DFT-PBEsol gives a neutral Sb-on-Ni antisite in half-Heusler NiMnSb [F-43m] (24-atom cell) an electronic DOS in a window of about ±0.4 eV centered on the Fermi energy of 0.496 states/eV per atom, a spin polarization near the Fermi level of -16.48 % and a maximum site-projected spin moment of 3.532 μB. vdW-DF3-opt1 predicts that an As substitutional on S (As_S) in V2CS2 [R-3m] (1 of 14 replaced) (remark: doubtful: it includes the strain energy of another functional's geometry) has a ΔE_sub of 1.3 eV. PET-OMat-S (machine-learned potential) predicts that Sc2Ga3InN6 [R3] has a bulk modulus B_0 of 140 GPa. hybrid DFT (HSE06) predicts that MoW5V6 [Immm] has a theoretical electronic band gap of 0.0 eV. DFT (r2SCAN) predicts that the (0001) facet of Al4Ag3 [R-3m] (15.2 Å slab) has a surface energy γ of 1.0 J/m^2. DFT (r2SCAN) predicts that neutral interstitial Ga (Ga_i) in Ga4InCuSe8 [P-42m] (supercell size: 28 atoms, reference: pure elements) has an energy of formation of 2.3 eV. MVS gives Cd2AgCe [Fm-3m] a magnetization M of 0.2 Bohr magnetons per atom. DFT (r2SCAN) predicts that a N substitutional on O (N_O) in anti-CdI2-type Ti2O (N doping level: 25%) has an a of 2.970 Å, a c-axis lattice parameter of 4.775 Å, an average distance from the dopant site to its 6 nearest neighbors of 2.096 Å and an atomic volume change ΔΩ/Ω_0 of 0.381 %.